DFT results

Compound & Space group & Method & Remark & ΔE_f [eV per atom] \\
\hline
KGaTe2 & I-42d & PBEsol & - & -0.6 \\
KInSi & P-6m2 & HSE06 & doubtful: it includes the strain energy of another functional's geometry & 0.0 \\
CsRbCd2P2 & P4mm & PET-MAD-S 1.6 (machine-learned potential) & - & -0.5 \\
KSrBiI6 & P312 & PBEsol & - & -1.3 \\
Ga4Si & I4/m & r2SCAN & - & 0.3 \\
NaMgLa2 & Pmm2 & r2SCAN+SOC & - & 0.1 \\
In2GaAlSb3As & P1 & r2SCAN & - & -0.3 \\
Ga8NP7 & P-4m2 & optB88-vdW & doubtful: it includes the strain energy of another functional's geometry & -0.4 \\
diyttrium triselenide (Y2Se3) & R-3c & MACE-MPA-0+D3(BJ) (machine-learned potential) & - & -1.9 \\
WNbCSn & P-6m2 & r2SCAN & - & -0.1 \\
Rb2SrSnPbSe4 & Cm & PET-MAD-S 1.6 (machine-learned potential) & - & -1.3 \\
Mg3TaIr4 & P4/mmm & HSE06 & doubtful: it includes the strain energy of another functional's geometry & -0.7 \\
yttrium oxide iodide (YOI) & Pmmn & r2SCAN+rVV10 & - & -3.1 \\
Sr4N2BrI & R-3m & PBEsol & - & -1.3 \\
LaTiSi3 & P63/mmc & HSE06 & doubtful: it includes the strain energy of another functional's geometry & -0.7 \\
HfPt2SSe5 & P3m1 & HSE06 & doubtful: it includes the strain energy of another functional's geometry & -0.8 \\